{"compound": "PbCd2S3", "space_group": "P3m1", "method": "HSE06", "remark": "doubtful", "harmonic average of the effective mass of holes over crystal directions [mₑ]": 0.856}
{"compound": "C6H12O6Re2S2", "space_group": "No. 2", "method": "r2SCAN+rVV10", "calculated smallest valence-to-conduction band gap at the same k-point [eV]": 2.393}
{"compound": "Co2PtPd", "space_group": "P4/nmm", "method": "PET-OMat-S (machine-learned potential)", "remark": "without LO-TO splitting", "highest optical phonon frequency at Γ [1/cm]": 256}
{"compound": "Hf2ZrCo4Ge2Si2", "space_group": "No. 71", "method": "r2SCAN", "E_form [eV atom⁻¹]": -0.7}
{"compound": "tetragonal perovskite SrZrO3", "system": "at a pressure of 3 GPa", "method": "HSE06", "calculated energy gap [eV]": 5.3}
{"compound": "chalcopyrite CdSnAs2", "space_group": "I-42d", "method": "MACE-MPA-0 (machine-learned potential)", "E_form [eV atom⁻¹]": -0.1, "experiment": "formation enthalpy = -60.7 kJ/mol, or -0.157 eV/atom"}
{"compound": "Ga2Al2NSb3", "space_group": "No. 5", "method": "PBEsol", "lowest zone-center optical phonon frequency (negative if imaginary) [1/cm]": 65.16}
{"compound": "Sr2Ir4InGe3", "space_group": "No. 115", "method": "PET-OMat-S (machine-learned potential)", "elastic stiffness constant C44 [GPa]": 43.49, "isotropic Poisson ratio (VRH)": 0.339, "longitudinal wave velocity of the polycrystalline aggregate [km/s]": 3.990, "polycrystalline shear wave velocity [km/s]": 1.967, "Debye temperature from elastic constants [K]": 242.2}
{"compound": "chalcopyrite CuBSe2", "system": "-4.5% isotropic strain within the (001) plane", "method": "HSE06", "average volume per atom [Å3/atom]": 16}
{"compound": "Ca4CuO5", "space_group": "I4/m", "method": "PBEsol", "magnetic moment per atom [μB per atom]": 0.1}
{"compound": "MnFe2Al", "space_group": "No. 216", "method": "r2SCAN+SOC", "remark": "not the ground state", "DOS within ~0.2 eV of E_F [states/eV per atom]": 0.370, "maximum spin magnetic moment on a single atom [μ_B]": 3.354, "maximum on-site orbital magnetic moment (absolute value) [μ_B]": 0.052}
{"compound": "ordered Zr0.5Ti0.5Ag4", "space_group": "No. 12", "method": "LDA", "average volume per atom [Å3/atom]": 16}